First-principles data

a-Al2O3 with a surface OH coverage of 7.2 per nm², reaction [C5H7O2]* + Mo(MeCp)(CO)2(NO) → [C5H7O2]Mo(MeCp)(CO)(NO)* + CO (Mo(MeCp)(CO)2(NO) = dicarbonyl(methylcyclopentadienyl)(nitrosyl)molybdenum) at a full inhibitor layer of acetylacetone (enol) (bound by Hacac + OH* → C5H7O2* + H2O; 3.6 per nm²), less one molecule per cell,, 1.11 nm² of surface per supercell by ωB97M-V//r²SCAN+rVV10 (remark: not checked against measurements; one patch of a glass that a learned potential made; the slab has a lower form) → ΔE, separated reactants → adsorbed products 1.02 eV, E(separated products) − E(separated reactants) 1.04 eV
cyclo[C(CH3)CH2CH2CH2CH2]* → cyclo[C(CH3)CH2CH2CH2CH]* + H* on Ir(211) by r²SCAN+rVV10//rev-vdW-DF2 (remark: not checked against measurements) → ΔE_rxn (species adsorbed separately) -1.11 eV